Computed values

Compound & Space group & System & Method & Remark & Surface energy γ [J/m2] \\
\hline
CuInSn & P4/nmm & (100) surface, 4.5 Å film & DFT-LDA & doubtful: it includes the strain energy of another functional's geometry & 0.78 \\
RhAs2 & P21/c & (001) surface, 8.4 Å film & vdW-DF-cx & doubtful: it includes the strain energy of another functional's geometry & 1.38 \\
Mg2Cd2STe3 & Cm & (010) surface, d_slab = 6.7 Å & HISS & doubtful: it includes the strain energy of another functional's geometry & 0.37 \\
Ni5Al & P-62m & (10-10) surface, d_slab = 14.9 Å & HSE06 hybrid DFT & doubtful: it includes the strain energy of another functional's geometry & 1.65 \\
LiBeAs & P63mc & (11-20) surface, 7.7 Å film & r2SCAN+D4 & doubtful: it includes the strain energy of another functional's geometry & 0.92 \\
Sc3PtGa5 & P-62m & (10-10) surface, d_slab = 11.4 Å & r2SCAN meta-GGA & - & 1.59 \\
La3Pt4Ge2 & C2/m & (010) surface, d_slab = 8.6 Å & HSE06 hybrid DFT & doubtful: it includes the strain energy of another functional's geometry & 1.19 \\
Ca3Pt2Au & Cmmm & (100) surface, d_slab = 4.9 Å & r2SCAN meta-GGA & - & 0.70 \\
Tl2ZrBr6 & C2/m & (001) surface, d_slab = 12.2 Å & r2SCAN meta-GGA & - & 0.07 \\
Sc4Cu2ZnAl & R-3m & (11-20) surface, d_slab = 9.3 Å & DFT (PBEsol) & - & 1.41 \\
Ce2Pd2Pb & P4/mbm & (100) surface, d_slab = 3.9 Å & WC & doubtful: it includes the strain energy of another functional's geometry & 1.39 \\
La3AuAl3Si2 & P-62m & (10-10) surface, d_slab = 18.7 Å & HSE06 hybrid DFT & doubtful: it includes the strain energy of another functional's geometry & 0.94 \\
Pb3SSe2 & P2_1/m & (010) surface, d_slab = 4.3 Å & PET-OMAD-S (machine-learned potential) & - & 0.26 \\
M'-GdTaO4 & - & (010) surface, d_slab = 16.4 Å & r2SCAN meta-GGA & doubtful: it includes the strain energy of another functional's geometry & 0.79 \\
YAuAgIn & F-43m & (110) surface, d_slab = 4.9 Å & HSE06 hybrid DFT & doubtful: it includes the strain energy of another functional's geometry & 0.97 \\
Nb2Rh & I4/mcm & (100) surface, 12.4 Å film & SCAN+rVV10 & doubtful: it includes the strain energy of another functional's geometry & 2.81 \\
BaIrPdIn2 & P4/nmm & (100) surface, 7.0 Å film & vdW-DF2 & doubtful: it includes the strain energy of another functional's geometry & 0.61 \\
Ag8In3 & C2/m & (100) surface, d_slab = 4.5 Å & DFT-LDA & doubtful: it includes the strain energy of another functional's geometry & 1.33 \\
L12 Ni3Sn & Pm-3m & (111) surface, 6.4 Å film & DFT (PBEsol) & - & 1.62 \\
Ga2Al3P5 & R3m & (11-20) surface, d_slab = 3.9 Å & r2SCAN meta-GGA & - & 0.78 \\
Ni4Al & I4/m & (001) surface, d_slab = 5.3 Å & EAM (force field) & - & 2.12 \\
MgHfAs2 & R-3m & (11-20) surface, d_slab = 9.5 Å & SevenNet-l3i5 (machine-learned potential) & - & 0.94 \\
Sc6Ag5Sn & Immm & (001) surface, 21.7 Å film & vdW-DF2 & doubtful: it includes the strain energy of another functional's geometry & 0.98 \\
NbNiB2 & Pnma & (001) surface, d_slab = 4.1 Å & DFT (PBEsol) & - & 3.23 \\
Pd4AuCu & P4/mmm & (101) surface, d_slab = 10.7 Å & EAM (force field) & - & 1.65 \\
TiIr2 & Cmmm & (100) surface, d_slab = 3.8 Å & PET-MAD-S 1.6 (machine-learned potential) & - & 2.96 \\
MgLaZn2In & I-4m2 & (100) surface, d_slab = 8.8 Å & HSE06 hybrid DFT & doubtful: it includes the strain energy of another functional's geometry & 1.05 \\
InGa2B2Sb5 & R3m & (11-20) surface, d_slab = 4.1 Å & MACE-MPA-0 (machine-learned potential) & - & 0.29 \\
CaMg5P4 & P-3m1 & (11-20) surface, d_slab = 8.4 Å & DFT (PBEsol) & - & 0.97 \\
V8Cr & I4/mmm & (100) surface, d_slab = 4.4 Å & DFT (PBEsol) & - & 2.79 \\
Sn5SSe4 & I4/mmm & (110) surface, d_slab = 11.8 Å & r2SCAN meta-GGA & - & 0.03 \\
FeRh4Si2 & R-3m & (10-11) surface, 10.4 Å film & HSE06 hybrid DFT & doubtful: it includes the strain energy of another functional's geometry & 2.17 \\